Computed values

| compound | system | method | remark | thermodynamically stable charge state with E$_F$ at the 4H-SiC valence band maximum [e] | stable charge state at the CBM of 4H-SiC [e] |
|---|---|---|---|---|---|
| interstitial O near the interface of SiO2 on 4H-SiC(11-20) | 3.5 Å into the amorphous SiO2 from interface 1, bonded to 1 O + 1 Si at charge +1, bonded to 2 Si at charge -2 | TASK | one site in one model; shallow levels aren't counted; its depth differs with its charge | 0.00 | -2 |